First-principles data

Within transition-state theory on rev-vdW-DF2//r2SCAN+rVV10, PCl3 adsorbed on SiOCH model surface of methylated a-SiO2 (2.8 Si-CH3/nm², 1.4 OH/nm²) (1.45 nm² cell) (remark: not checked against measurements; one patch of a glass that a learned potential made; the slab may have a lower form) is found to have an activation energy for molecular desorption from the Arrhenius equation at 250 °C of 0.36 eV, a log10[k_des,mol (s⁻¹)] at 150 °C of 11.8 and a log10[k_des,mol (s⁻¹)] at 250 °C of 12.6.